DFT results

According to DD-PBE0 on HSE06 geometries, a substitutional Cd impurity at the Ga site neighboring a substitutional Mg impurity at the Ga site in GaN (charge -1, spin 1/2, about Cs symmetry, nucleus: Ga with 4 N at 1.92 to 1.97 Å, 4.43 Å from the atom with the most spin, mean of 2 alike) has a ⁶⁹Ga quadrupolar coupling constant C_Q of -9.96 MHz and a spin density integrated over the atom's Voronoi cell of 0.001 electrons. At the r2SCAN+rVV10 on rescaled r2SCAN geometries level, He bound to the Rh vacancy in AlRh in No. 221 (remark: not checked against measurements) shows a base-10 logarithm of the number of vacancies per host atom needed to bind half of the helium atoms at 100 °C of -54.1, a base-10 logarithm of the number of vacancies per host atom needed to bind half of the helium atoms at 400 °C of -29.6 and a base-10 logarithm of the number of vacancies per host atom needed to bind half of the helium atoms at 800 °C of -18.3.